When Ca2LaIrO6 (P2_1/c) is calculated with r2SCAN, the shear modulus is 50.8 GPa, the elastic modulus is 135 GPa, the Poisson ratio (ν) is 0.32, the calculated density is 6.15 g/cc, the K is 128 GPa and the universal anisotropy is 0.43.